First-principles data

compound  system  theory  remark  energy above the lowest structure found for this film [meV per cation]
freestanding Hf$_{0.5}$Zr$_{0.5}$O$_2$ membrane with (101) faces and 8 cation layers, derived from the polar oIII polymorph (Pca2_1)  polar axis along c, alternating Hf and Zr planes, 1 H$_2$O adsorbed per 37 Å² surface cell on each side  r2SCAN+rVV10  not checked against measurements; includes the effect of the field from its faces' net charge; it may have no barrier to the lower form; only metastable  22